Calculations on SrCaAuSb [F-43m] (+0.75% [100] uniaxial strain) with PET-OMAD-S (machine-learned potential) yield a lowest zone-center optical phonon frequency (negative if imaginary) of 41.25 cm⁻¹.

Calculations on lonsdaleite (C) [P63/mmc] with vdW-DF2 yield a computed energy gap of 4.1 eV. When C (diamond, Fd-3m) is measured, the band gap is 5.5 eV (300 K).

With evGW0@r²SCAN, we obtain for SnMgSSe [P-4m2] a computed energy gap of 1.1 eV.

Calculations on PbZnSe2 [R3m] with r²SCAN+rVV10 yield a hole effective mass (harmonic mean over directions) of 0.680 mₑ.

Calculations on SnSiGe4N8 [Pm] with HSEsol+SOC yield a computed energy gap of 3.6 eV.

With optB86b-vdW, we obtain for MgAs2 [I4122] a ΔHf of -0.3 eV per atom.

With rVV10, we obtain for CaScTiPt2 [I-4m2] a DOS near EF (about ±0.2 eV) of 0.870 states/eV per atom.

Calculations on AgCuCdSnSeS3 [P1] ((010) in-plane biaxial strain of +3%, no out-of-plane cell relaxation) with MVS (remark: doubtful: the run may have ended in a false, metastable or unconverged electronic or spin state) yield a computed energy gap of 0.6 eV.

With DFT (PBEsol), we obtain for BaLa3Pd [I4mm] (same cell size and shape as BaSr3Pd) a DOS near EF (about ±0.2 eV) of 2.232 states/eV per atom.

Calculations on VW3CN3 [Pmm2] with PET-OMat-S (machine-learned potential) (remark: without LO-TO splitting) yield a top zone-centre optical mode of 682 cm⁻¹.

With DFT (PBEsol), we obtain for BaPdAg2 [R-3m] a ΔHf of -0.2 eV per atom.

With BLYP, we obtain for ZnHgTi2O6 [R3] a ΔHf of -2.4 eV per atom.

With vdW-DF3-opt1, we obtain for SnGeSSe [Pmn21] a hole effective mass (harmonic mean over directions) of 0.348 mₑ.

Calculations on LiBaAlSb2 [I-4m2] with HSE06 hybrid DFT yield a computed energy gap of 0.8 eV.

Calculations on AlBiS2 [P2/c] with HSE06 hybrid DFT (remark: doubtful: it includes the strain energy of another functional's geometry) yield a ΔHf of -0.8 eV per atom.

With DFT (PBEsol), we obtain for CsLi2As [R-3m] a hole effective mass (harmonic mean over directions) of 0.350 mₑ, a Voigt–Reuss–Hill shear modulus of 13.58 GPa, a Young's modulus E in the Hill approximation of 33.28 GPa, an elastic tensor component C11 of 64.89 GPa and an elastic tensor component C12 of 9.78 GPa.

Calculations on BaSbAs [Amm2] (pressurized to 1.5 GPa) with vdW-DF (remark: doubtful) yield a DOS near EF (about ±0.2 eV) of 0.302 states/eV per atom.

With PET-OMat-S (machine-learned potential), we obtain for L12 PtPd3 a ΔHf of 0.0 eV per atom.

Calculations on NaLiCu2S2 [Imm2] with HSE06 hybrid DFT yield a ρ_calc of 3.675 g/cm3, a mean nearest-neighbour (NN) spacing of 2.434 Å, a lattice constant a of 3.878 Å, a b-axis length of 15.06 Å, a cell length c of 6.845 Å and a mean separation ⟨d⟩ between sodium and its 12 closest neighbors of 2.960 Å.

With SevenNet-0+D3(BJ) (machine-learned potential), we obtain for TeSeO4 [Pmc21] (remark: doubtful: it relaxed to a cell whose proportions differ from the given one's by over 8%) a ΔHf of -0.9 eV per atom.

With MACE-MPA-0 (machine-learned potential), we obtain for LaPtBiO6 [P312] (remark: without LO-TO splitting) a top zone-centre optical mode of 574 cm⁻¹.

Calculations on TaNi5 [P-62m] (-1.5% [0001] uniaxial strain) with HSE06 hybrid DFT yield a computed energy gap of 0.0 eV.

Calculations on YCu3Ge [P4mm] with PET-MAD-S 1.6 (machine-learned potential) yield a V/N of 16 Å^3/atom.

With DFT (PBEsol), we obtain for BaPt2B2C [I4/mmm] a bulk resistivity at room temperature of 15 μΩ cm.